Simulation summary

According to DFT-r2SCAN, SnSi5C4Ge2 [P3m1] (+0.5% isotropic strain within the (10-10) plane) has a density of states within about 0.4 eV of the Fermi level of 0.128 states/eV per atom, an energy relative to the unstrained cell of 0.599 meV/atom and a mean in-plane stress, positive in tension of 1.468 GPa.

At the DFT-PBE level, ordered Ta0.5Nb0.5N [P-6] (ε = +3% along [0001], all other strain components zero) shows a density of states within about 0.4 eV of the Fermi level of 0.151 states/eV per atom, an energy relative to the unstrained cell of 18.82 meV/atom and a uniaxial stress, positive in tension of 16.32 GPa.

At the RPBE level, Zr2Ti2Ge3Si5 [C2] shows a density of states within about 0.4 eV of the Fermi level of 0.357 states/eV per atom.

According to DFT-PBE, IrAl5 [R-3c] (+0.8% biaxial strain in the (0001) plane) has a density of states within about 0.4 eV of the Fermi level of 0.426 states/eV per atom.

At the DFT (LDA) level, ordered SnTe1.5S0.5 [Cm] (-3% isotropic strain within the (010) plane) shows a density of states within about 0.4 eV of the Fermi level of 0.479 states/eV per atom.

According to rSCAN, FeSb [P63/mmc] (remark: doubtful) has a density of states within about 0.4 eV of the Fermi level of 1.181 states/eV per atom.

At the GFN1-xTB (tight binding) level, NbSi7C8 [Cm] shows a density of states within about 0.4 eV of the Fermi level of 0.263 states/eV per atom.

At the DFT-PBEsol level, Bi3InGa2N6 [P3m1] shows a density of states within about 0.4 eV of the Fermi level of 0.239 states/eV per atom.